Calculated properties

[HSE06 on r²SCAN geometries] low-density a-InGaZnO₄ (ρ = 5.24 g/cm³), O atom (bonded to 2 Ga and 1 Zn; 3.88 Å from the defect) at interstitial H (charge +1; as a hydroxyl; nearest metals Zn at 2.6 Å, In at 2.6 Å, In at 2.7 Å, Zn at 2.9 Å and Zn at 3.1 Å) (remark: such values missed their lab check; a learned potential made the glass): ¹⁷O QCC (C_Q) = 4.86 MHz